Simulation summary

crystal & system & theory & remark & log10 of the reactive uptake coefficient at 300 °C, excluding site blocking by the layer \\
\hline
reaction Mo(acac)3* → Mo(acac)2* + acac* on Mo(110) precovered with 1.1 acac per nm² & 1.75 nm² cell, acac: acetylacetonate & harmonic transition-state theory on RPBE//rev-vdW-DF2 & the barrier may be far too high, as the path may not begin at the reactant's lowest pose; the layer rearranges into a higher form than its reference, and a lower one may exist; close to its periodic image, so may depend on the cell's size; the search may have missed a lower arrangement of the layer; no saddle, and the path may rise further; may be too fast, as any rise to the separated fragments isn't counted & -11.0 \\
dissociation of SiH₂I₂* into SiH₂I* and I* on the Si-terminated C54 TiSi₂(111) surface precovered with 10.3 Cl atoms/nm² & 1.36 nm² cell & harmonic transition-state theory on rev-vdW-DF2 & this method missed its lab check on clean surfaces' barriers; the layer has a lower arrangement that the search missed; the barrier may be too high, as the path starts above the reactants' lowest state; the surface itself rearranges; counts from the reactant's rearranged layer; the top may be too high, as its layer is in a higher form than the reactant's; may include a further rebuilding of the surface; no saddle was found on the path & -19.1 \\
MoO₂Br₂* dissociation to MoO₂Br* + Br* over Br-precovered (6.5 nm⁻²), Si-terminated tetragonal MoSi₂(112) & 1.24 nm² cell & harmonic transition-state theory on RPBE//rev-vdW-DF2 & the layer has a lower arrangement that the search missed; the surface itself rearranges; no saddle, and the path may rise further; may be too fast, as any rise to the separated fragments isn't counted & -20.6 \\
reaction Ni(dmap)2* → Ni(CH3N(CH3)CH2C(CH3)O)(dmap)* + H* on Ni/Si-terminated NiSi(111) precovered with 3.9 I per nm² & 1.54 nm² cell, dmap: 1-dimethylamino-2-propoxide & harmonic transition-state theory on optB88-vdW//rev-vdW-DF2 & the same calculation in rev-vdW-DF2 missed its lab check on clean surfaces' barriers; the saddle has no imaginary mode on a rigid slab; any barrier to entering the layer is left out; may be too fast, as any rise to the separated fragments isn't counted & 0.0 \\